Computed values

- gaseous LaCl3(PH3), name: trichloro(phosphine)lanthanum: ωB97M-V without VV10//ωB97X-D3(BJ) (remark: not checked against measurements) isotropic static electronic polarizability 17.2 Å³
- ZnInGaO₄ in R3m, Sb_Zn, ordered model, charge +3, no free-carrier scattering, 1e20 defects/cm³, averaged over directions: HSE06 (partly with r²SCAN force constants) + T-matrix and Boltzmann transport (remark: the same calculation in r2SCAN missed its lab check on dopants that give free carriers; the defect's scattering is probably a little low; the real, disordered material conducts heat much less well; probably a little high, from the phonon mesh) suppression of the phonon thermal conductivity at 300 K 28 %, defect-induced thermal resistivity at 300 K 15 m K/kW
- a-HfO₂ with a surface OH coverage of 6.7 per nm², reaction [C4H9S]* + HfCl4 → Cl* + [C4H9S]HfCl3 at a full inhibitor layer of butanethiol (bound by BuSH + OH* → C4H9S* + H2O; 3.3 per nm²), 1.19 nm² cell, gas at 10 Pa: transition-state theory on HSE06-D3(BJ)//r²SCAN+rVV10 (remark: not checked against measurements; from a constrained structure, not a true saddle; one patch of a glass that a learned potential made; the products lie above the transition state; with estimated vibrations) base-10 logarithm of the unimolecular rate constant from the adsorbed state in s⁻¹ at 250 °C 1.7
- reaction Al(CH3CH(CH2)CH3)2(Cp)* → Al(CH3CH(CH2)CH3)2* + (Cp)* on Al-terminated Al3Ti(110): RPBE//rev-vdW-DF2 (remark: this method puts whole depositions too far uphill) ΔE_rxn (species adsorbed separately) -0.54 eV
- CuAu-ordered GaAlAs₂, Na_Al, an ordered alloy, in the growth that favours it most, with chemical potentials relative to the elements of -0.85 eV for Na and -1.07 eV for Al: r²SCAN with HSE06 band edges (remark: not checked against measurements) formation energy at the VBM for charge state -1 3.18 eV, formation energy at the VBM for charge state -2 4.03 eV, defect formation energy with EF halfway between the VBM and CBM 2.18 eV
- gas-phase dissociative ionization e⁻ + Hf(OEt)2 → Hf(OEt)⁺ + OEt + 2 e⁻: PBE0-D3(BJ)//ωB97X-D3(BJ) (remark: not checked against measurements; a structure keeps a stray imaginary mode) thermochemical reaction threshold ΔE(0 K) 11.00 eV
- gas-phase dissociation GeMe3(OCH2CF3)⁻ → GeMe3 + OCH2CF3⁻: ωB97M-V//ωB97X-D3(BJ) (remark: not checked against measurements; the ion is at best metastable; a dipole-bound anion wouldn't show in this basis) energy change on dissociation at 0 K 0.98 eV
- the Σ11 (441)/(-2-25)[1-10] asymmetric tilt grain boundary in bcc Ta: PBEsol (remark: not checked against measurements; may depend on the cell's size) ideal work of separation 4.27 J m⁻²
- aqueous conversion of [BiCl2(OH)(H2O)2] (distorted square pyramidal, singlet) to [BiCl2(OH)(H2O)] (seesaw, singlet), balanced by liquid water: PBE0-D3(BJ)/SMD//B3LYP-D4 with no outer waters (remark: not checked against measurements) standard Gibbs free energy change at 25 °C -5.8 kJ mol⁻¹
- wurtzite Al0.75Sc0.25N with Hf on 12.5% of the cation sites and compensating vacancies on 4.17% of the cation sites, stress-free, one quasi-random Al28Sc12Hf6N48 cell: PBEsol ε⊥(0) relative to c at fixed strain 10.53, static dielectric constant parallel to c at constant strain, ε∥^S 18.93
- 3C-SiC, Ni_Si, charge -1, 3 unpaired electrons, no free-carrier scattering, 1e20 defects/cm³: HSE06 (partly with r²SCAN force constants) + T-matrix and Boltzmann transport (remark: the same calculation in r2SCAN missed its lab check on dopants that give free carriers; the defect's scattering is probably a little low; leaves out scattering by the defect's spin or reorientation; from a small supercell, whose images affect the defect strongly) average phonon-defect scattering rate at 2 THz due to force-constant changes only 0.047 ns⁻¹, average phonon-defect scattering rate at 3 THz due to force-constant changes only 0.24 ns⁻¹, average phonon-defect scattering rate at 4 THz due to force-constant changes only 0.81 ns⁻¹, average phonon-defect scattering rate at 6 THz due to force-constant changes only 6.1 ns⁻¹, average phonon-defect scattering rate at 8 THz due to force-constant changes only 59 ns⁻¹, average phonon-defect scattering rate at 12 THz due to force-constant changes only 57 ns⁻¹
- YPd2Ga in Pnma, r2SCAN structure, axes c < b < a: HSE06 + Boltzmann transport with a constant relaxation time (remark: the same calculation in r2SCAN missed its lab check on Hall coefficients for a constant mean free path) low-field Hall coefficient R0 for H ∥ a at T = 295 K 0.768 ×10⁻¹⁰ m³/C, initial slope dρ_H/dB of the ordinary Hall resistivity for B ∥ b at 295 K (negative if electron-like) 1.83 ×10⁻¹⁰ m³/C, ordinary part of the weak-field Hall coefficient at 295 K for H//c (RH < 0 if electron-like) 2.93 ×10⁻¹⁰ m³/C, ordinary Hall effect (OHE) coefficient averaged over orientations at 295 K (weak field, negative for electrons) 1.84 ×10⁻¹⁰ m³/C